First-principles data

Ce2Mo2C3 (space group C2/m); DFT (PBE); computed VBM–CBM gap: 0.00 eV
Rb3FeSe2I2 (space group I-4m2); r2SCAN+rVV10; computed VBM–CBM gap: 0.65 eV
CsLiZnS2 (space group P4222); r2SCAN+rVV10; computed VBM–CBM gap: 3.46 eV
Ti2TcSi6 (space group C222); r2SCAN meta-GGA; computed VBM–CBM gap: 0.00 eV